low-cristobalite SiO₂(101) with 4.9 NH₂ per square nanometre, etch step (*O)2SiF2 + HF(g) + HF(g) → (*O)SiF3 + *OH + HF(g) (HF breaking the Si-O back bond, with a second HF as the proton's relay; once the site has reacted with 1 HF), simulation box with 1.63 nm² in-plane area
functional: HSE06-D3(BJ)//r2SCAN+rVV10
remark: the surface is metastable, as it has a lower form
calculated band gap of the thin slab before the reaction step, including surface states: 6.05 eV
position of the slab's highest filled level prior to reaction, with the vacuum level set to zero: -6.88 eV
energy of the lowest unoccupied state of the initial slab, referenced to vacuum: -0.83 eV
calculated gap between the highest occupied and lowest unoccupied levels of the thin slab, surface states included, after the step and loss of any gaseous product: 5.89 eV
highest occupied eigenvalue of the reacted slab, referenced to the vacuum level, with no gas-phase products present: -6.75 eV
slab LUMO energy vs. vacuum after reaction, with any gas-phase product removed: -0.86 eV

hydroxylated α-Al₂O₃(0001), with 15.3 bridging OH per nm², reaction O-H* + InMe2(dmp) → O-InMe(dmp)* + CH4 (first ligand exchange; dmp = 3-dimethylaminopropyl), simulation box cross-sectional area: 1.37 nm2
functional: r2SCAN+rVV10
calculated thin-slab band gap including surface states before the reaction: 4.96 eV
calculated E_gap (thin slab, incl. surface states, after reaction, any gas product removed): 4.60 eV

β-Si3N4(0001) with 6.0 NH2 and 6.0 NH per nm², reaction N-H* + BMe3 → N-BMe2* + CH4 (first ligand exchange), 1.50 nm² cell
functional: HSE06-D3(BJ)//r2SCAN+rVV10
calculated thin-slab band gap including surface states before the reaction: 4.14 eV
ε_HOMO of the starting slab relative to the vacuum level: -4.87 eV
E_LUMO of the slab vs. vacuum (before the step): -0.73 eV
calculated electronic gap of the thin slab model with its surface states in the TS structure: 4.37 eV
calculated E_gap (thin slab, incl. surface states, after reaction, any gas product removed): 4.32 eV
E_HOMO (slab, vs. vacuum, after reaction, any gas product removed): -5.17 eV

Si(111) with a single hydrogen atom chemisorbed on each first-layer silicon atom, etch step (*Si)2SiBr2 + HBr(g) → (*Si)SiBr3 + *SiH (HBr breaking the Si-Si back bond; once the site has reacted with 1 HBr), simulation box with 1.15 nm² in-plane area
functional: HSE06-D3(BJ)//r2SCAN+rVV10
remark: its k-points omit Γ, so the gap may be too wide
calculated band gap of the thin slab before the reaction step, including surface states: 1.90 eV
position of the slab's highest filled level prior to reaction, with the vacuum level set to zero: -5.64 eV
energy of the lowest unoccupied state of the initial slab, referenced to vacuum: -3.73 eV

Ge(111), with one H on each top Ge atom, etch step (*Ge)GeCl3 + HF(g) + H2O(g) → *GeH + GeCl3F(g) + H2O(g) (HF breaking the last Ge-Ge back bond, with H2O as the proton's relay), 1.25 nm² cell
functional: HSE06-D3(BJ)//r2SCAN+rVV10
remark: its k-points omit Γ, so the gap may be too wide
calculated band gap of the thin slab before the reaction step, including surface states: 1.82 eV
position of the slab's highest filled level prior to reaction, with the vacuum level set to zero: -5.52 eV
energy of the lowest unoccupied state of the initial slab, referenced to vacuum: -3.70 eV
calculated thin-slab bandgap (transition state, surface states included): 1.18 eV
calculated gap between the highest occupied and lowest unoccupied levels of the thin slab, surface states included, after the step and loss of any gaseous product: 1.82 eV
highest occupied eigenvalue of the reacted slab, referenced to the vacuum level, with no gas-phase products present: -4.86 eV

Si0.5Ge0.5(100)-(2×1), with one F on each dimer atom, etch step (*Ge)(*Si)(*SiF)GeF + H(g) → (*Ge)(*SiF)GeHF + *Si• (H• breaking the Ge-Si back bond, from the Ge side), at a site with one Ge that starts bonded to F at 1.75, Si at 2.40, Si at 2.47 and Ge at 2.44 Å, whose 2.40 Å bond breaks, 1.22 nm² cell
functional: HSE06-D3(BJ)//r2SCAN+rVV10
remark: its k-points omit Γ, so the gap may be too wide; one random arrangement of the alloy
calculated band gap of the thin slab before the reaction step, including surface states: 1.82 eV
position of the slab's highest filled level prior to reaction, with the vacuum level set to zero: -7.38 eV
energy of the lowest unoccupied state of the initial slab, referenced to vacuum: -5.55 eV
calculated E_g of the thin slab with adsorbed products, surface states included: 1.05 eV